Calculated properties

At the r2SCAN level, Co2ZnSi [Fm-3m] shows a volume per atom of 10.8 Å³ per atom.

According to r2SCAN, YFeCo2 [R-3m] has a ΔEf of -0.12 eV atom⁻¹.